compound  space group  case  theory  strain energy [meV per atom]  average in-plane normal stress (+ tensile, − compressive) [GPa]
Na3NbO8  I-42m  +2% biaxial strain in the (001) plane, other dimensions held  PBE  3.716  2.409